* wurtzite-type GaN with scandium substituted on 8.33% of the cation sites, (0001)-oriented film at -2% epitaxial strain, biaxial, one Ga44Sc4N48 special quasirandom structure, uniform switching through the hexagonal layered (h-BN-type) phase: LDA half the switched polarization along c 141.7 μC/cm2
* the third transition state in the aqueous cleavage of the P-O bond of PO(OH)2-OSi(OH)3 (a cluster model of phosphosilicate glass) by HF with H3O⁺, 3 further explicit waters, etchant at 1 mol/L, its parts already together, associative path; at this point: P-O breaks and H transfer: ωB97M-V/SMD//B3LYP-D4 Wiberg bond order between the central P and the leaving O 0.23, IAO net charge q(P) of the central atom 2.29 e, IAO atomic charge on the departing O atom -1.01 e
* NiAl (Pm-3m), Mo on Al's site at the antiphase boundary on (112), with a shift of 1/2[11-1]: r2SCAN (remark: not checked against measurements) ΔE_seg (site adjacent to the fault plane, nearest position, negative = segregation favored) -0.717 eV
* gaseous AsI: ωB97M-V//PBE0-D3(BJ) multiplicity of the most stable spin state 3
* ligand-exchange equilibrium [WO(OH)3(H2O)2] + HF ⇌ [WOF(OH)2(H2O)2] + H2O in water: r²SCAN-D4/SMD//B3LYP-D4 with 12 explicit outer waters (remark: not checked against measurements, and ωB97M-V/SMD's mean absolute error on binding constants is 1.8 log units) logarithm of the equilibrium constant (log_10 K) at 25 °C 3.4
* unpassivated, adsorbate-free Ge(001) surface, 2×1, reaction Ge2H6(g) → GeH3* + GeH3* (dissociative adsorption; the two halves go to facing atoms of two dimer rows) at whichever two nearby dimer atoms give the lowest path (bare Ge and bare Ge), 2.56 nm² surface cell: HSE06-D3(BJ)//r²SCAN+rVV10 (remark: not checked against measurements) adsorption energy before reaction (negative if bound) -0.79 eV, reaction energy from separated reactants to product -1.68 eV, E_rxn at the most stable site found (product vs. separated reactants) -2.14 eV
* interstitial N inside the layer in free-standing monolayer ZrNCl (β): HSE06 (remark: one charge is never the lowest in HSE06 (negative U); such values missed their lab check) (+/0) CTL above the VBM 1.51 eV, (+/0) CTL below the CBM 1.38 eV, absolute (+1/0) transition level (vacuum level = 0) -5.92 eV, (0/-) CTL above the VBM 1.50 eV, (0/-) CTL below the CBM 1.39 eV, absolute (0/-1) transition level (vacuum level = 0) -5.93 eV
* surface dissociation step Ti(NH3)Br4* + * → Ti(NH3)Br3* + Br* on N/Ti-terminated TiN(100): harmonic transition-state theory on RPBE//rev-vdW-DF2 base-10 logarithm of the forward reaction rate constant in s⁻¹ at 200 °C 5.4, base-10 logarithm of the forward reaction rate constant in s⁻¹ at 300 °C 6.6, base-10 logarithm of the forward reaction rate constant in s⁻¹ at 400 °C 7.5